Simulation summary

orthorhombic ordered In₀.₆Ga₀.₄Sb₀.₈As₀.₂ (Imm2, no. 44) by PET-OMat-S (machine-learned potential) → E_form -0.13 eV atom⁻¹
RbYTe2 (P63/mmc) by MACE-MPA-0 (machine-learned potential) → frequency of the lowest Γ-point optical mode (negative values denote imaginary frequencies) 24.96 cm-1
tetragonal ordered Cd₀.₅Hg₀.₅Te (P4/mmm, no. 123) by MACE-MPA-0 (machine-learned potential) → E_form -0.18 eV atom⁻¹
tetragonal Ba₂CdGe₂O₇ (P4̄2₁m, no. 113), at the lattice parameters of Ba₂ZnGe₂O₇ by LDA → hole eff. mass (directional harmonic avg.) 1.537 mₑ
rhombohedral ordered Ga₀.₇₅Al₀.₂₅N (R3̄m, no. 166) by r2SCAN → average volume per atom 9.1 Å³/atom
trigonal Li₂F (P3̄m1, no. 164) by PBE → E_form -1.87 eV atom⁻¹
rhombohedral Rb₂TeCl₃Br₃ (R3m, no. 160), uniaxially strained by +3% along [112̄0] by HSE06@PBE → calculated smallest valence-to-conduction band gap at the same k-point 3.156 eV
trigonal GeC (germanium carbide) (P3m1, no. 156) by GFN1-xTB (tight binding) → electron band mass 0.35 mₑ
rhombohedral Mg₂ZrGeO₆ (R3, no. 146) by rigid-ion Morse (force field) (remark: without LO-TO splitting) → highest optical phonon frequency at Γ 816 cm-1
trigonal PtSnWS₆ (P3m1, no. 156) by LDA → density of electronic states g(E) within roughly 0.2 eV on either side of the Fermi level 0.165 states/eV per atom
Hf3Zr3Al6C10 (P-3m1), -3% uniaxial strain along [0001], other dimensions held by PBEsol → density of electronic states g(E) within roughly 0.4 eV on either side of the Fermi level 0.092 states/eV per atom, energy difference ΔE with respect to the unstrained lattice 13.73 meV/atom, uniaxial normal stress (compression negative) -12.32 GPa
PtNiGe2 (Pmc21), +1.2% biaxial strain in the (001) plane by PBE (remark: doubtful) → energy difference ΔE with respect to the unstrained lattice 2.419 meV/atom